At the r2SCAN+rVV10 level, the reaction Ru(EtCp)2 → C14H17Ru* + H* (by C-H scission, and then H2O leaves to the gas; Ru(EtCp)2 = bis(ethylcyclopentadienyl)ruthenium) at a full inhibitor layer of 3-hexyne (bound by hexyne + H* → C6H11*; 2.8 per nm²), less one molecule per cell, on w-CoO(0001) with a bridging OH density of 5.7 × 10¹⁴ cm⁻² (Co native oxide model) (1.40 nm² supercell) shows a r‡(H–O) for the reacting atoms of 1.12 angstrom, a r‡(C–Co) for the reacting atoms of 2.13 angstrom, a r‡(C–H) for the reacting atoms of 1.56 angstrom and a r‡(O–Co) for the reacting atoms of 2.75 angstrom.
At the r2SCAN+rVV10 level, the reaction O-H* + HfCp(OMe)3 → O-Hf(C5H5)(OMe)2* + MeOH (HfCp(OMe)3 = (cyclopentadienyl)trimethoxohafnium) at a full inhibitor layer of butanethiol (bound by BuSH + OH* → C4H9S* + H2O; 3.3 per nm²) on a-HfO2 with a surface OH coverage of 6.7 per nm² (1.19 nm² supercell) (remark: a surface atom is drawn up, over an unknown barrier; an unconfirmed saddle; one patch of a glass that a learned potential made) shows a shorter reacting H-O distance at the transition state of 1.21 angstrom, a max of the two reacting H-O distances at the TS of 1.21 angstrom, a shorter reacting Hf-O distance at the transition state of 2.22 angstrom and a max of the two reacting Hf-O distances at the TS of 2.23 angstrom.